Within r2SCAN, amorphous As50Te39Se11 (remark: a learned potential made the glass) is found to have a static relative permittivity ε_r of 17.3.

Within r2SCAN, amorphous Al50Si28Y12B10 oxide (remark: a learned potential made the glass) is found to have a static relative permittivity ε_r of 8.00.

amorphous Si95Y5 oxynitride with 62% N was studied in r2SCAN (remark: a learned potential made the glass), where its static relative permittivity ε_r equals 7.59.

Within r2SCAN, amorphous Ge24As15S32Te29 (remark: a learned potential made the glass) is found to have a static relative permittivity ε_r of 13.5.

amorphous Si₀.₄₆C₀.₃N₀.₂₄:H (50 at.% H, ρ = 2.273 g/cm³) was studied in r2SCAN (remark: a learned potential made the glass), where its static relative permittivity ε_r equals 7.60.

Within r2SCAN, amorphous gallium-germanium-selenium (9 at.% Ga, 36 at.% Ge and 55 at.% Se) (remark: a learned potential made the glass) is found to have a static relative permittivity ε_r of 17.4.

Within r2SCAN, amorphous Si-Y-La-O (cation ratio Si:Y:La = 69:17:14) (remark: a learned potential made the glass) is found to have a static relative permittivity ε_r of 8.41.

Within r2SCAN, amorphous Ta-Zr-O (cation ratio Ta:Zr = 61:39) (remark: a learned potential made the glass) is found to have a static relative permittivity ε_r of 20.5.

Within r2SCAN, amorphous Si₂₀.₇Al₈.₁Zr₈.₁O₄₉.₁N₁₃.₉ (remark: a learned potential made the glass) is found to have a static relative permittivity ε_r of 8.81.

amorphous Si₂₆.₂B₆.₇Al₂.₅O₆₁.₄N₃.₂ was studied in r2SCAN (remark: a learned potential made the glass), where its static relative permittivity ε_r equals 3.99.

Within r2SCAN, amorphous Al61Si22Ge17 oxide (remark: a learned potential made the glass) is found to have a static relative permittivity ε_r of 6.70.

Within r2SCAN, amorphous IGO (In:Ga = 58:42) (remark: a learned potential made the glass) is found to have a static relative permittivity ε_r of 14.2.

Within r2SCAN, amorphous Si₄₁O₁₃N₄₆ (remark: a learned potential made the glass) is found to have a static relative permittivity ε_r of 7.36.

Within r2SCAN, amorphous Zr-Pb-Ti-O (cation ratio Zr:Pb:Ti = 50:30:20) (remark: a learned potential made the glass) is found to have a static relative permittivity ε_r of 22.7.

amorphous Zn-W-Ge-Si-O (cation ratio Zn:W:Ge:Si = 60:20:11:9) was studied in r2SCAN (remark: a learned potential made the glass), where its static relative permittivity ε_r equals 11.8.

Within r2SCAN, amorphous germanium-arsenic-tellurium-sulfur (20 at.% Ge, 48 at.% As, 17 at.% Te and 15 at.% S) (remark: a learned potential made the glass) is found to have a static relative permittivity ε_r of 18.1.

Within r2SCAN, amorphous Nb50La27Al23 oxide (remark: a learned potential made the glass) is found to have a static relative permittivity ε_r of 18.0.

Within r2SCAN, amorphous Si-Sr-Ge-Mg-O (cation ratio Si:Sr:Ge:Mg = 65:16:10:9) (remark: a learned potential made the glass) is found to have a static relative permittivity ε_r of 6.29.

Within r2SCAN, amorphous ITZO (Zn:Sn:In = 60:31:9) (remark: a learned potential made the glass) is found to have a static relative permittivity ε_r of 14.4.

amorphous Si₂₄.₃La₁₂.₈Mg₅.₅O₂₅.₈N₃₁.₆ was studied in r2SCAN (remark: a learned potential made the glass), where its static relative permittivity ε_r equals 15.3.

amorphous Zr-Ti-Al-O (cation ratio Zr:Ti:Al = 49:46:5) was studied in r2SCAN (remark: a learned potential made the glass), where its static relative permittivity ε_r equals 26.4.

Within r2SCAN, amorphous Al₂₀.₁Si₂₀.₁O₃₈.₉N₂₀.₉ (remark: a learned potential made the glass) is found to have a static relative permittivity ε_r of 7.68.

amorphous indium-germanium-selenium (11 at.% In, 23 at.% Ge and 66 at.% Se) was studied in r2SCAN (remark: a learned potential made the glass), where its static relative permittivity ε_r equals 10.4.

Within r2SCAN, amorphous Si-Y-Al-O (cation ratio Si:Y:Al = 50:28:22) (remark: a learned potential made the glass) is found to have a static relative permittivity ε_r of 8.54.

amorphous indium-germanium-tellurium (14 at.% In, 50 at.% Ge and 36 at.% Te) was studied in r2SCAN (remark: a learned potential made the glass), where its static relative permittivity ε_r equals 27.5.

amorphous Ge20Sb10Se70 was studied in r2SCAN (remark: a learned potential made the glass), where its static relative permittivity ε_r equals 11.3.

amorphous Si₀.₅₃₈C₀.₄₆₂:H (35 at.% H, ρ = 2.378 g/cm³) was studied in r2SCAN (remark: a learned potential made the glass), where its static relative permittivity ε_r equals 8.67.

Within r2SCAN, amorphous SiB₁.₂₈₆C₁.₃₈₁N₁.₀₉₅ (ρ = 2.329 g/cm³) (remark: a learned potential made the glass) is found to have a static relative permittivity ε_r of 8.91.

Within r2SCAN, amorphous Si30Zn30Sn20W20 oxide (remark: a learned potential made the glass) is found to have a static relative permittivity ε_r of 9.29.

Within r2SCAN, amorphous Al-Hf-Zr-O (cation ratio Al:Hf:Zr = 39:37:24) (remark: a learned potential made the glass) is found to have a static relative permittivity ε_r of 17.2.

Within r2SCAN, amorphous Si50B22Li18Al10 oxide (remark: a learned potential made the glass) is found to have a static relative permittivity ε_r of 4.65.

Within r2SCAN, amorphous (Ti₀.₈₈Si₀.₁₂)O₂ (remark: a learned potential made the glass) is found to have a static relative permittivity ε_r of 27.0.